{"compound": "Ni6Si2B", "space_group": "P-62m", "system": "(11-21) surface", "method": "RPBE", "remark": "on the NiB side of (11−21), nearest to Ni", "DFT-RPBE H₂S dissociation barrier relative to the adsorbed molecule [eV]": 0.07, "RPBE transition-state energy for H₂S dissociation [eV]": -0.427}